| crystal | symmetry | system | theory | result |
|---|---|---|---|---|
| hcp Sc | P63/mmc | - | rev-vdW-DF2 | closest Sc–Sc separation 3.181 Å |
| Sc at the Σ11 (113)[11̄0] STGB in fcc Rh | - | on Rh sites, solute coverage 8.35 atoms/nm² | DFT (r2SCAN) | minimum Sc-Sc internuclear distance 2.69 Å; nearest-neighbour Sc–Rh spacing (minimum) 2.76 Å; net Bader charge of the Sc solute atom 1.50 e; expansion normal to the boundary relative to the clean boundary 0.22 Å |
| Sc₅Si₃ | P6₃/mcm, #193 | - | rev-vdW-DF2 | closest Sc–Sc separation 2.897 Å; nearest Sc–Si separation 2.711 Å; closest Si–Si separation 3.335 Å |